[PBEsol+DMFT] Mn3Se4 (space group Fd-3m) (remark: not the ground state): largest long-lived d-shell local moment in the paramagnetic state = 4.244 μ_B, largest instantaneous d-electron local moment = 4.322 μ_B
[TASK] V4ZrS10 (space group P-3m1), keeping the Hf4ZrS10 lattice: density of electronic states g(E) within roughly 0.4 eV on either side of the Fermi level = 0.692 states/eV per atom, spin polarization around the Fermi energy = 90.57 %, largest on-site spin moment = 1.666 μ_B
[rSCAN] Sr4As2ClBr (space group P-1) (remark: doubtful: it includes the strain energy of another functional's geometry): energy relative to the P2/m ordering with 46% unlike pairs = 32.34 meV per atom
[PBEsol] PdRu6Sn4 (space group P3m1), under 6 GPa: density of electronic states g(E) within roughly 0.4 eV on either side of the Fermi level = 0.976 states/eV per atom, spin polarization around the Fermi energy = -2.51 %, largest on-site spin moment = 0.275 μ_B
[PET-OMat-S (machine-learned potential)] Mg4In3Sn (space group P4/mmm): formation enthalpy = -0.10 eV atom⁻¹
[PBEsol] SrLiAs (space group P6_3/mmc): calculated minimum vertical band gap = 1.205 eV
[mBJ] InGe3O6H3 (space group R3m) (remark: doubtful): hole effective mass (harmonic mean over directions) = 3.464 m_e
[LDA] V2Rh2In (space group I4/mmm): density of electronic states g(E) within roughly 0.2 eV on either side of the Fermi level = 0.735 states/eV per atom
[AM05] MgHg3S4 (space group R3m), +2.4% biaxial strain in the (0001) plane: total energy per atom referenced to zero strain = 8.653 meV per atom, mean in-plane stress (negative in compression) = 2.337 GPa
[PBEsol] Mg2Ge2Sb3P (space group C2): formation enthalpy = -0.09 eV atom⁻¹
[MACE-MPA-0 (machine-learned potential)] La2CoSn (space group Pnma): K_0 = 44 GPa
[GW (G0W0 from r2SCAN)] NaHS (space group Pmc21): calculated minimum vertical band gap = 5.823 eV
[r²SCAN] PdNiInSn (space group P4mm), uniaxially strained by -2.4% along [001]: density of electronic states g(E) within roughly 0.2 eV on either side of the Fermi level = 0.362 states/eV per atom, Fermi-surface average of v_F = 6.895 10⁵ m/s, total energy per atom referenced to zero strain = 4.892 meV per atom, stress along the uniaxial loading direction (positive for tension) = -3.890 GPa
[r²SCAN] Mg2Al3GaTe8 (space group C2): effective mass of electrons = 0.45 m_e
[PET-OMat-S (machine-learned potential)] ordered Sr2.5Ca0.5Al2 (space group P4/mmm): volume per atom = 34.3 Å3/atom
[r²SCAN] KMnVF6 (space group P312): formation enthalpy = -3.13 eV atom⁻¹